r2SCAN+SOC run on BaIrIn4 [Pmma], Al substituting for In (next to 2 Ir), 1 in 16 finished: density of states within about 0.4 eV of the Fermi energy = 0.344 states/eV per atom
HSE06 run on SrZn [Pnma], neutral Zn vacancy, 32-atom cell finished: density of states within about 0.4 eV of the Fermi energy = 0.732 states/eV per atom
rev-vdW-DF2 run on TiMo3Se2Te6 [P3m1, no. 156], neutral point defect V_{Se} (next to 3 Mo), supercell of 36 atoms finished: density of states within about 0.4 eV of the Fermi energy = 0.449 states/eV per atom
BEEF-vdW run on Ca2Pd3AuSi4 [P-4m2, no. 115], neutral point defect C_{i}, supercell of 30 atoms finished: density of states within about 0.4 eV of the Fermi energy = 0.416 states/eV per atom
PBEsol run on Sr2Au4AgZn3 [C222] finished: density of states within about 0.4 eV of the Fermi energy = 0.382 states/eV per atom
HSE06 run on Ti3Zn [Pm-3m] finished: density of states within about 0.4 eV of the Fermi energy = 0.812 states/eV per atom
r2SCAN run on Sc2Cu4Ni2Ge [C2/m, no. 12] finished: density of states within about 0.4 eV of the Fermi energy = 0.483 states/eV per atom, mixing energy relative to Sc2Ni6Ge and Sc2Cu6Ge in the C2/m structure = -20.93 meV/atom
HSE06 run on Sc3Zn9Al2 [C2/m, no. 12], point defect Lu_{Sc} (12-fold site), 1/6 substitution finished: density of states within about 0.4 eV of the Fermi energy = 0.341 states/eV per atom
LAK run on Ca3ZnAl3Ge2 [P-62m], neutral Zn-on-Ge antisite, 27-atom cell finished: density of states within about 0.4 eV of the Fermi energy = 0.303 states/eV per atom
vdW-DF run on TiPd2 [I4/mmm, no. 139], point defect Sb_{Pd}, 1/18 substitution finished: density of states within about 0.4 eV of the Fermi energy = 0.569 states/eV per atom
PBEsol run on Hf2TiNbN4 [I-4m2, no. 119] finished: density of states within about 0.4 eV of the Fermi energy = 0.416 states/eV per atom
PBEsol run on PdZrWSe6, neutral W-on-Se antisite (site 3 of 6) in a sheet, 27-atom cell finished: density of states within about 0.4 eV of the Fermi energy = 0.321 states/eV per atom
PBEsol run on Sr2PtZn3Ge4 [P-4m2], neutral Ge vacancy (site 1 of 3), 30-atom cell finished: density of states within about 0.4 eV of the Fermi energy = 0.340 states/eV per atom
HSE06 run on Ba2Pt5Ga4 [Fmmm], Si substituting for Ga, 1 in 12 finished: density of states within about 0.4 eV of the Fermi energy = 0.308 states/eV per atom
r2SCAN run on Y3PtAuAgIn3 [P3, no. 143], neutral point defect In_{i}, supercell of 27 atoms finished: density of states within about 0.4 eV of the Fermi energy = 0.331 states/eV per atom
r2SCAN run on PuRu2Si2 [I4/mmm, no. 139], point defect Hf_{Pu}, 1/5 substitution finished: density of states within about 0.4 eV of the Fermi energy = 0.716 states/eV per atom, degree of spin polarisation around EF = 31.87 %, total spin moment ms of the cell = 21.49 μB, largest on-site spin moment = 4.891 μB